Task: estimate the DFT-LDA result for hexagonal ScAuIn (P-62m).
Answer: near-Fermi-level density of states (DOS, window half-width ≈ 0.2 eV) 0.331 states/eV per atom

Q: What does GGA-PBEsol give for hexagonal NaGaPH (P6_3mc) (remark: without LO-TO splitting)?
A: The highest-frequency Γ mode without LO–TO splitting is 1610 cm⁻¹.

Q: What does HISS give for cubic TiAg2Al (Fm-3m) (on the lattice of TiCu2Al)?
A: The stiffness matrix element C44 is 154.2 GPa and the Poisson's ratio (Hill) is 0.396.

Task: estimate the GGA-PBEsol result for tetragonal YbNi2As2 (I4/mmm) (-1% biaxial strain in the (100) plane).
Answer: volume 15.3 Å³ per atom

Task: estimate the GFN1-xTB (tight binding) result for trigonal Ga6NAs5 (P3m1).
Answer: volume 22.1 Å³ per atom

Task: estimate the r2SCAN+rVV10 result for tetragonal Mo2RhNi (P4/mmm).
Answer: E_f -0.04 eV/atom

Task: estimate the GGA-PBEsol result for KCNSe (Pbcm).
Answer: E_f -0.29 eV/atom

Q: What does MACE-MPA-0 (machine-learned potential) give for Ni2GeSi (P21)?
A: The volume is 12.1 Å³ per atom.

Task: estimate the EAM (force field) result for monoclinic CoCu2 (P2_1/m) (remark: not the ground state).
Answer: bulk modulus B0 127 GPa

Q: What does r2SCAN-L give for hexagonal Hf2VB6 (P6/mmm)?
A: The near-Fermi-level density of states (DOS, window half-width ≈ 0.2 eV) is 0.402 states/eV per atom.

Q: What does r²SCAN give for KLuTe2 (R-3m) (on the lattice of KGdTe2)?
A: The bulk modulus B0 is 25 GPa.

Task: estimate the optB88-vdW result for cubic Nb4V4Ru4Al3Ga (P-43m).
Answer: net spin moment 0.71 μ_B/atom

Task: estimate the M06-SX result for monoclinic CrInTe4 (P2/m) (-4.5% uniaxial strain along [010]).
Answer: calculated band gap Eg 0.00 eV

Q: What does r²SCAN give for monoclinic EuNi2In2 (C2/m)?
A: The E_f is -0.34 eV/atom.

Q: What does GGA-PBEsol give for rhombohedral Y3Sc3Al2N8 (R3m) (-1.5% uniaxial strain along [1-100])?
A: The energy relative to the unstrained structure is 2.464 meV atom⁻¹ and the stress along the uniaxial loading direction (positive for tension) is -4.596 GPa.

Q: What does GGA-PBEsol give for tetragonal Tl2SCl4Br2 (I4/mmm)?
A: The minimum optical phonon frequency ω_min at the Γ point (imaginary modes negative) is 15.40 cm⁻¹, the mean high-frequency relative permittivity is 5.788 and the static refractive index n(0) averaged over directions is 2.406.